Simulation summary

PBEsol run on ZnInAsTe [R3m], (11-20) surface, 6.4 Å film finished: surface formation energy = 0.48 J/m^2